1. Li3GdP2 in P-3m1, (0001) surface: r²SCAN surface energy σ 0.6 J m⁻²
2. CuGe2P3 in Cc, (13-1) surface: r²SCAN+rVV10 (remark: may be polar) surface energy σ 1.1 J m⁻²
3. Y4SeS2 in R-3m, (10-14) surface: r²SCAN surface energy σ 0.9 J m⁻²
4. Ca7Cu16SnS16 in P-3m1, (0001) surface: r²SCAN surface energy σ 0.4 J m⁻²
5. Nb2Co3Ge in P6_3/mmc, (11-20) surface, no spin: GGA-PBEsol surface energy σ 2.6 J m⁻²
6. YCu2Te3 in C2/m, (40-1) surface: r²SCAN+rVV10 surface energy σ 0.4 J m⁻²
7. GdV2O4 in I4_1/amd, (103) surface: r²SCAN surface energy σ 1.5 J m⁻²
8. NdNiGe2 in Cmcm, (111) surface, no spin: r²SCAN surface energy σ 1.2 J m⁻²
9. BaLaAlO4 in P2_12_12_1, (101) surface: r²SCAN surface energy σ 1.1 J m⁻²
10. Sc5Hf3N8 in R-3m, (01-12) surface: r²SCAN+rVV10 surface energy σ 1.8 J m⁻²
11. As3Te4 in R-3m, (0001) surface: LDA surface energy σ 0.2 J m⁻²
12. Zr2GeN in P6_3/mmc, (10-11) surface: GGA-PBEsol surface energy σ 1.7 J m⁻²
13. Mn2FeAl3 in P4/mmm, (110) surface: r²SCAN surface energy σ 1.8 J m⁻²
14. Tl6SnBr8 in R-3, (02-21) surface: r²SCAN+rVV10 surface energy σ 0.2 J m⁻²
15. Sr9Ca17SnO27 in R3m, (01-12) surface: r²SCAN surface energy σ 0.6 J m⁻²
16. NaGd2CuS4 in Cmcm, (001) surface: r²SCAN surface energy σ 0.5 J m⁻²
17. Ca16NiSi7O32 in P1, (111) surface: r²SCAN surface energy σ 0.9 J m⁻²
18. Sc4Rh2In5 in P2/m, (100) surface: r²SCAN surface energy σ 1.1 J m⁻²
19. YAg8 in I4/mmm, (411) surface: r²SCAN surface energy σ 0.9 J m⁻²
20. cubic PbHfO3 in Pm-3m, (100) surface: r²SCAN surface energy σ 0.8 J m⁻²
21. MgHgSn2As4 in I-4, (100) surface: r²SCAN+rVV10 (remark: perhaps lowered by a distortion) surface energy σ 0.7 J m⁻²
22. FeAl8Si7O28 in P1, (10-1) surface: r²SCAN surface energy σ 1.1 J m⁻²
23. Mg3In in P63/mmc, (30-31) surface: r²SCAN+rVV10 (remark: perhaps lowered by a distortion) surface energy σ 0.8 J m⁻²
24. Ca3CuAg in Pmc2_1, (110) surface: r²SCAN+rVV10 surface energy σ 0.8 J m⁻²